First-principles data

crystal & space group & system & functional & remark & result \\
\hline
InGaS$_2$ & - & sheet & PBE & - & average in-plane Young's modulus Y$_{2D}$ 61.76 N/m \\
B$_6$N$_5$P & #8 & - & MACE-MPA-0 (machine-learned potential) & without LO-TO splitting & ω$_{max}$(Γ) 956 cm⁻¹ \\
TiHfNbN$_3$ & #156 & - & PET-OMat-S (machine-learned potential) & without LO-TO splitting & ω$_{max}$(Γ) 539 cm⁻¹ \\
ThAu$_2$ & #191 & at p = 6 GPa & r2SCAN & - & lowest Γ-point phonon frequency excluding acoustic modes (imaginary reported as negative) 68.95 cm⁻¹ \\